Calculated properties

PBEsol on HSE06 geometries predicts that a Ge–vacancy defect pair (GeSi–VC) in 4H-SiC (P63mc, #186) (4H polytype, charge +1, spin 1/2, on the hexagonal site of Si and the quasi-cubic site of C, about Cs symmetry, nucleus: Si with 4 C at 1.87 to 1.88 Å, 3.07 Å from the atom with the most spin) has a Voronoi spin population of the atom of 0.007 electrons.
PBEsol on HSE06 geometries predicts that a Cu-on-Si substitution (CuSi) in sinoite (Si2N2O) (charge -2, spin 1/2, about C1 symmetry, nucleus: Si with 1 O at 1.57 Å and 3 N at 1.74 to 1.75 Å, 3.02 Å from the atom with the most spin) has a Voronoi spin population of the atom of 0.005 electrons.
PBEsol on HSE06 geometries gives a P–O defect pair (P_Si–O_i) in beta-Si3N4 (charge 0, spin 1/2, about Cs symmetry, nucleus: Si with 4 N at 1.73 to 1.75 Å, 3.34 Å from the atom with the most spin, mean of 2 alike) a Voronoi spin population of the atom of 0.001 electrons.
DD-PBE0 on HSE06 geometries predicts that a Si–H defect pair (Si_Hf–H_i) in monoclinic HfO2 (charge 0, spin 1/2, about C1 symmetry, nucleus: Hf with 7 O at 2.04 to 2.24 Å, 3.37 Å from the atom with the most spin) (remark: this charge is never the stable one) has a Voronoi spin population of the atom of 0.006 electrons.